First-principles data

the aqueous equilibrium [Ru(SO4)(H2O)5] ⇌ [Ru(SO4)(OH)(H2O)4]⁻ + H⁺ (ligand, in any protonation state: sulfate) was studied in ωB97M-V/SMD//B3LYP-D4 with 12 explicit outer waters plus a DLPNO-CCSD(T) correction found without them (remark: the same calculation in ωB97M-V/SMD missed its lab check; the method's mean absolute error on like measurements is 1.9 log units), where its pKa (25 °C) equals 9.5.
Within r2SCAN ΔSCF on r2SCAN+rVV10 geometries, an F atom (bonded to C, and to La of the surface) of intact adsorbed hexafluoroacetylacetone (enol) on bare hexagonal La2O3(0001) (coverage 0.83 per nm²) (remark: its lab check passed, but had no case like this; a little less sure, as it converged slowly) is found to have an E_B(F 1s) (adsorbate-free surface E_vac = 0, calibrated to one experimental line) of 692.81 eV.
the reaction SiH₃CH₃* → SiH₂CH₃* + H* on Si-terminated CoSi₂(111) precovered with 4.0 (Cp) per nm² (in-plane cell area 1.49 nm²) was studied in rev-vdW-DF2 (remark: this method missed its lab check on clean surfaces' barriers; the layer has a lower arrangement that the search missed; the barrier may be too high, as the path starts above the reactants' lowest state; the saddle is mainly another motion than the bond's breaking), where its energy barrier for the surface reaction from the adsorbed initial state equals 1.27 eV and its transition-state energy referenced to the vapor-phase reactant equals 0.92 eV.
Within r2SCAN with HSE06 band edges, the Fe_Mg defect in ordered Mg₀.₂₅Zn₀.₇₅Se [P-43m] (chemically ordered alloy) (remark: less sure for a partly filled d or f shell; a charge may not be stable; the host's gap may be too narrow; this method missed its lab check) is found to have an E(-/0) - E_VBM of 2.59 eV and an E_CBM - E(-/0) of 0.05 eV.
Within r²SCAN, Si at the Σ13 (510)[001] STGB in bcc W (0.77 nm² per solute atom) (remark: only its sign was checked against measurements) is found to have a free-surface minus interface segregation energy per solute atom (Rice-Wang, negative = embrittling), with the most stable site on either fracture surface of -0.85 eV and a segregation-induced change in ideal work of fracture per unit area, solute at its most stable site on either fracture surface of -0.18 J/m^2.
A Cl atom (bonded to Ga) of intact adsorbed GaCl3 on bare NiSi(010), in the setting Pnma, whose b is the shortest axis (coverage 0.89 per nm²) was studied in RPBE ΔSCF on r2SCAN+rVV10 geometries (remark: its lab check passed, but had no case like this; the thin slab distorts; the surface is metastable, as it has a lower form; partly dissociated, with a bond stretched by over 18%; at best metastable, as a reacted form is lower; a charge-transfer final state, so the main line may lie higher), where its Cl 2p3/2 binding energy (referenced to the Fermi level, calibrated to one measured line) equals 198.54 eV.
A Si dangling bond (backed by three Si, a centre of the Pb family) with added OH near the interface of model 3 of the SiO₂/Si(001) interface (0.9 Å deep in Si, measured from interface 1) was studied in HSE06 (remark: one site in one model; the passivant also bonds to other atoms; its rebonding leaves an atom further out short of a bond; its depth differs with its charge; this method missed its lab check), where its Fermi-contact term A_iso for Si-29, atom of highest spin density, q = +1 equals -300.5 MHz.
Within harmonic transition-state theory on RPBE//rev-vdW-DF2, the decomposition of surface-bound CH₃CH₂CH₂CH to surface-bound CH₃CH₂CH₂C and hydrogen adatom on Rh(100) is found to have a log10 k_f(200 °C) in s⁻¹ of 12.7, a log10 k_f(300 °C) in s⁻¹ of 12.8, a log10 k_f(400 °C) in s⁻¹ of 12.8 and a common logarithm of the rate constant of the back reaction in s⁻¹ per site, at 300 °C and unit coverages of 5.8.
Within PBEsol, anti-site disordering in Ni₃Al (trinickel aluminide) [Pm-3m] (Bragg–Williams order parameter 0.74, with 1 for perfect order and 0 for complete disorder, initialized ferromagnetically) (remark: any ferromagnetism of this host is weak, and may not be real) is found to have a N(E_F) of 0.98 states/(eV atom) and an E − E_perfect per atom of 0.054 eV/atom.
Within harmonic transition-state theory on r2SCAN+rVV10//rev-vdW-DF2, the step (CH₃)₂NNH₂* → N(CH₃)₂* + NH₂* on the (110) surface of molybdenum precovered with 2.3 (EtCp) per nm² (in-plane cell area 1.75 nm²) (remark: the same calculation in rev-vdW-DF2 missed its lab check on clean surfaces' barriers; may be too fast, as any rise to the separated fragments isn't counted) is found to have a log10 k_f(200 °C) in s⁻¹ of 8.0, a log10 k_f(300 °C) in s⁻¹ of 8.8 and a log10 k_f(400 °C) in s⁻¹ of 9.3.
Ga-for-Hf substitution in amorphous Hf₄₁Si₁₁N₄₈ (arithmetic mean over sites) was studied in r²SCAN (remark: not checked against measurements; a learned potential made the glass; some hops end in hardly any well; sites were chosen for an easy hop of the host's atom), where its ΔE‡ for the hop into a neighboring Hf vacancy equals 0.56 eV.
Li+Hf co-substituted AlN in the zinc blende structure (cation site fractions: Li 8.33%, Hf 16.7%) (fully relaxed, single Al₃₆Hf₈Li₄N₄₈ SQS) was studied in HSE06 on r2SCAN+rVV10 geometries (remark: not checked against measurements), where its E − E_wz equals 132.2 meV per formula unit.
Within r2SCAN on r2SCAN+rVV10 geometries, a surface Ir atom (bonded to 9 Ir, and to Ru of the adsorbate; level with the adsorbate-free surface's top heavy atom; one of 3 alike) beside intact adsorbed RuCp2 on adsorbate-free Ir(111) (coverage = 0.98/nm2) (remark: partly dissociated, with a bond stretched by over 18%; at best metastable, as a reacted form is lower) is found to have a Bader atomic charge q(Ir) in the electronic ground state of -0.10 e, a QTAIM charge of Ir in the presence of the core hole, including the hole's charge of -0.26 e and an initial-state ΔBE(Ir 4f7/2) range across like atoms (max − min) of 0.22 eV.
Within PBEsol on HSE06 geometries, the Co_Si defect in zinc-blende Si₀.₅Ge₀.₅ (an ordered alloy, charge 0, spin 1/2, about C3v symmetry, nucleus: Si with 4 Ge at 2.39 to 2.40 Å, 3.92 Å from the atom with the most spin, mean of 3 alike) (remark: another electronic state than HSE06's; may be spin-contaminated; the isotropic part lacks core polarization) is found to have a ²⁹Si Fermi contact term of -5.05 MHz and an A_dip(²⁹Si) (A∥ = A_iso + 2A_dip) of -0.73 MHz.
An ordered monolayer of the carboxylic acid C13H26O2 (R-COOH → RCOO* + ½ H2, R = dodecyl) on bare Cu(110) substrate (surface density 5.58 molecules per nm², 1 in each cell) was studied in BEEF-vdW on rev-vdW-DF2 geometries (remark: not checked against measurements), where its work function of the bare surface equals 4.65 eV.
The Cd_Al defect in AlN (aluminum nitride) (charge +1, spin 1, about C1 symmetry, nucleus: Al with 4 N at 1.87 to 1.91 Å, 1.91 Å from the atom with the most spin) was studied in DD-PBE0 on HSE06 geometries (remark: the isotropic part lacks core polarization), where its isotropic component of the aluminum-27 hyperfine interaction equals -11.1 MHz and its ²⁷Al anisotropic hyperfine constant b (A∥ = a + 2b) equals 0.48 MHz.